formula; system; theory; remark; log10 of the net rate per site in s⁻¹, ignoring competing reactions (150 °C); log10 of the net rate per site in s⁻¹, ignoring competing reactions (250 °C); log10 of the net rate per site in s⁻¹, ignoring competing reactions (350 °C)
a-SiO2 slab with 4.1 surface OH per nm²; "reaction O-[C3H9Si]* + RuCpEt(CO)2 → O-Ru(C5H5)(CO)2* + [C3H9Si]Et (RuCpEt(CO)2 = dicarbonyl(cyclopentadienyl)(ethyl)ruthenium) at a full inhibitor layer of (dimethylamino)trimethylsilane (bound by SiMe3(NMe2) + H* → SiC3H9* + C2H7N; 2.8 per nm²), less one molecule per cell,, 1.45 nm² supercell, gas pressure 10 Pa"; transition-state theory on HSE06-D3(BJ)//r2SCAN+rVV10; "not checked against measurements; from a constrained structure, not a true saddle; one patch of a glass that a learned potential made; the final products' energy is unknown; the slab has a lower form; with estimated vibrations"; -54.7; -44.5; -37.6